DFT results

When a neutral Ga-on-Al antisite (next to 2 As and 2 Sb) in Ga3Al2AsSb4 (space group Imm2) (50-atom cell, from the pure elements) is calculated with PET-MAD-S 1.6 (machine-learned potential), the defect formation energy is 0.2 eV.
When a (100)-oriented orthorhombic TiAsTe surface (space group Immm, orthorhombic) (film thickness 5.3 Å) is calculated with PBEsol, the mean distance to the nearest neighbour is 2.613 Å, the distance between the film's outermost nuclei is 4.500 Å and the shortest distance between two atoms is 2.438 Å.
We ran PBE on the neutral v_Ta defect in hexagonal TaWSe4 (space group P-6m2, hexagonal) (24-atom simulation cell) and found that its density of states within about 0.4 eV of the Fermi level is 0.272 states/eV per atom.
We ran PBEsol on monoclinic ScGaInAlO6 (space group Cm, monoclinic) and found that its volume is 12 Å³ per atom.
When the (001) surface of LaMnSi2 (space group Cmcm) (6.0 Å film) is calculated with PBEsol, the net moment is 0.6 μB per atom.
We ran HSE06@PBE on a (010)-oriented γ-YPS surface (space group P2_1/c, monoclinic) (film thickness 16.2 Å) and found that its electron affinity is 1.8 eV.
When a (001) thin film of sodium thallide (NaTl) (approximately 8 Å thick, with Ag on the outermost Na sites) is calculated with PBE+D3, the density of states within about 0.2 eV of the Fermi level is 0.700 states/eV per atom.
When a (100)-oriented tetragonal hafnium(IV) oxide surface (film thickness 8.9 Å) is calculated with HSE06@PBE, the ionization potential is 6.2 eV.
We ran PBEsol on Na2LiSbO4 (space group P-6m2) and found that its lattice constant a is 3.611 Å, its lattice constant c is 9.247 Å, its density is 3.796 g/cm³, its mean distance to the nearest neighbour is 2.069 Å and its shortest distance between two atoms is 1.865 Å.
When tetragonal Zn5SeTe4 (space group I-4, tetragonal) is calculated with Stillinger-Weber (force field), the shear modulus (Hill average) is 24.61 GPa, the Young's modulus (Hill average) is 65.17 GPa, the elastic constant C11 is 92.34 GPa, the elastic constant C12 is 46.53 GPa, the elastic constant C13 is 48.11 GPa and the elastic constant C33 is 86.33 GPa.
When a two-dimensional structure of Pb2SeS is calculated with PBE, the ionization potential is 4.5 eV.
When the neutral B_N defect in orthorhombic boron nitride (BN) (space group Cmc2_1, orthorhombic) (-3% biaxial (10-10) strain, 32-atom supercell, N-rich conditions) is calculated with PET-OMat-S (machine-learned potential), the defect formation energy is 10.5 eV.
When the neutral v_Zr defect in orthorhombic ZrGeTe4 (space group Cmc2_1, orthorhombic) (vs. pure elements, 36 atoms/cell) is calculated with MACE-MPA-0 (machine-learned potential), the defect formation energy is 4.0 eV.
When monoclinic Pb5CdTe6 (space group C2/m, monoclinic) is calculated with PBEsol, the volume is 32 Å³ per atom.
We ran rev-vdW-DF2 on the Ag_Mg defect in rhombohedral magnesium indium selenide (MgIn2Se4) (space group R-3m, rhombohedral) (on 1 of 4 sublattice sites) and found that its lattice constant a is 4.096 Å, its lattice constant c is 39.95 Å, its mean distance from the doped site to its 6 nearest neighbours is 2.745 Å and its change in volume per atom is 0.134 %.
When Sn substituting for Si (9-fold site) in TiPdSi2 (space group P21/m) (25% Sn) is calculated with PBEsol, the density of states within about 0.4 eV of the Fermi level is 0.536 states/eV per atom.
When the Pd_Ru defect in tetragonal RuNiAgAl2 (space group I4mm, tetragonal) (on 1 of 5 sublattice sites) is calculated with PBE, the lattice constant a is 3.152 Å, the lattice constant c is 14.49 Å, the mean distance from the doped site to its 9 nearest neighbours is 2.726 Å and the change in volume per atom is 0.716 %.
When hexagonal NbW2CN2 (space group P-6m2, hexagonal) ((0001) biaxial strain ε∥ = -2.4%, ordered-cell indexing) is calculated with PBEsol, the lattice constant a is 2.829 Å and the lattice constant c is 8.618 Å.
We ran rev-vdW-DF2 on a two-dimensional structure of tetragonal Fe2SeTe (space group P4mm, tetragonal) (layer number N = 1) (remark: doubtful) and found that its work function is 4.4 eV.
We ran HSE06 on orthorhombic Ge2N2O (space group Cmc2_1, orthorhombic) and found that its computed band gap is 4.7 eV.
When a sheet of HfSSe (space group P3m1) (1 layer) is calculated with r2SCAN (remark: doubtful: it includes the strain energy of another functional's geometry), the energy of formation is -1.7 eV per atom.
We ran r2SCAN on a (11-20)-oriented trigonal InGaBAs3 surface (space group P3m1, trigonal) (film thickness 7.9 Å) (remark: doubtful: it includes the strain energy of another functional's geometry) and found that its surface energy is 0.4 J/m².
When the neutral Ti_Sr defect in tausonite (strontium titanium trioxide) (40-atom simulation cell) is calculated with r2SCAN, the net spin moment of the cell is 2.001 μB and the largest spin moment on one atom is 1.686 μB.
When monoclinic dilithium carbonate is calculated with PBEsol, the shortest distance between two atoms is 1.281 Å.
When the neutral v_Ru defect (site 2 of 3) in orthorhombic Ru3Ir5 (space group Amm2, orthorhombic) (Ir-rich environment, 32 atoms per supercell) is calculated with MACE-MPA-0 (machine-learned potential), the defect formation energy is 1.9 eV.
When tetragonal BaSrNb2O6 (space group P4/mmm, tetragonal) is calculated with LDA, the energy of formation is -3.3 eV per atom.
We ran r2SCAN on the As_Ge defect in A15 triniobium germanide (on 1 of 8 sublattice sites) and found that its lattice constant a is 5.142 Å, its mean distance from the doped site to its 12 nearest neighbours is 2.867 Å and its change in volume per atom is -0.147 %.
When the Mg_In defect in indium monoarsenide (InAs) (on 1 of 16 sublattice sites) is calculated with PBEsol (remark: doubtful), the substitution energy is 0.0 eV.
We ran PBEsol on a (010)-oriented orthorhombic CaCdS2O8 surface (space group Amm2, orthorhombic) (film thickness 6.9 Å) and found that its surface energy is 0.2 J/m².
We ran r2SCAN on rhombohedral Ga2C3N6 (space group R-3c, rhombohedral) and found that its computed band gap is 2.3 eV.
When a (110)-oriented zinc-blende SiSn surface (H-terminated 6.4 Å slab) is calculated with LDA (remark: doubtful: the pseudopotential, basis or grid may have caused an error), the surface energy relative to the bulk and H2 molecules is 0.137 J/m².
When rhombohedral TiNiSi4 (space group R-3m, rhombohedral) is calculated with PBEsol, the volume is 14 Å³ per atom.